Calculated properties

Sn2GeSi3N8 [C2], neutral germanium antisite on the tin site (GeSn), 28-atom host supercell, chemical potentials taken from the elemental phases by DFT (PBEsol) (remark: doubtful: it includes the strain energy of another functional's geometry) → E_form -0.48 eV
LiCuClBr(11-20) [P3m1], 3.9 Å thick film by DFT (PBEsol) → calculated minimum vertical band gap 2.523 eV
WMoSe2Te2 [P3m1], neutral W vacancy (site 1 of 2), 36-atom cell by DFT-LDA → calculated energy gap between occupied and unoccupied states 0.000 eV
3R-MoSSe [R3m], sheet, 3 layers by PBE+D2 (remark: doubtful) → E_vac − E_VBM 5.77 eV
ZnO [P42/mnm], neutral O interstitial, 32-atom cell by DFT (PBEsol) → maximum change in position of a host atom 0.778 Å
C14 ScMn2 [P63/mmc], (10-10) surface, 4.2 Å film by r2SCAN meta-GGA (remark: doubtful: it includes the strain energy of another functional's geometry) → γ_surf 2.09 J/m^2
BaCa2F6 (barium calcium fluoride) [Immm] by PET-MAD-S 1.6 (machine-learned potential) → min. optical phonon freq. at Γ (imag. as negative) 110.4 1/cm
SrPdPtAs2 (strontium palladium platinum arsenide) [Cmme], silver replacing platinum (AgPt), 1 of 6 replaced by DFT (PBE) → density of states N(E) averaged over approximately EF ± 0.4 eV 0.451 states/eV per atom
wurtzite BP [P6_3mc] by DFT (PBEsol) → highest phonon frequency at q = 0 for the cell used in the calculation 807.8 1/cm
α-Ti(11-20), 7.2 Å thick film by DFT (PBEsol) → vacuum work function 3.26 eV; vs observed: Ti (P63/mmc): work function = 4.33 eV (clean surface in vacuum)
RhCo [R-3m], (10-10) surface, 6.0 Å film by DFT (PBEsol) → mean nearest-neighbour (NN) spacing 2.462 Å, vertical distance between the film's topmost and bottommost nuclei 5.066 Å, shortest interatomic distance d_min 2.374 Å
Co2NiSi6 [Immm], (100) surface, 7.6 Å film by DFT (PBE) → γ_surf 1.58 J/m^2